DFT results

r2SCAN on PBEsol geometries run on Mo in Im-3m, randomly placed Ni atoms on Mo sites, 3.0 per 100 lattice sites finished: density of states at the Fermi level = 0.59 states/(eV atom)
r2SCAN meta-GGA run on amorphous multicomponent oxide with In, Ga and Zn cations in a mole ratio of 1:3:6, O atom (bonded to 5 Zn; to 4 Zn without the defect; 3.09 Å from the defect) at an O vacancy with one H 2.5 Å away (charge -1; as H on metal; the missing O was bonded to 1 Ga and 2 Zn; the metals nearest to the vacant site are Zn at 1.3 Å, Ga at 1.7 Å, Ga at 2.8 Å, Zn at 2.9 Å and Zn at 3.4 Å) (remark: not checked against measurements; a learned potential made the glass; metals trap two of the electrons, and in HSE06 such forms are almost never as stable as charge +1; without the cell's charged background, about 0.2 eV higher per unit of positive charge; with the core hole its sign may differ) finished: initial-state O 1s core-level binding energy shift relative to the O average in the defect-free film = -0.20 eV, initial-state O 1s core-level binding energy shift relative to the same atom in the defect-free structure = -0.11 eV